Computed values

In experiments on Mg (P63/mmc) at ambient pressure, the C33 is 61.5 GPa (single crystal), the Poisson's ratio is 0.29 (>99% pure), the longitudinal speed of sound is 5.77 km/s (ultrasonic), the transverse speed of sound is 3.1 km/s (293 K) and the Debye temperature is 406 K (calorimetric, low-temperature limit, low-temperature calorimetry). In experiments on Mg (hcp, P63/mmc) at ambient pressure, the C44 is 16.4 GPa (single crystal, 300 K).
Q: What does DFT (PBEsol) give for hcp magnesium [#194] (at 2 GPa)?
A: The elastic stiffness constant C33 is 83.80 GPa, the elastic stiffness constant C44 is 21.76 GPa, the VRH Poisson's ratio is 0.283, the polycrystalline longitudinal sound velocity is 6.387 km/s, the polycrystalline shear wave velocity is 3.513 km/s and the Debye temperature from elastic wave velocities is 419.6 K.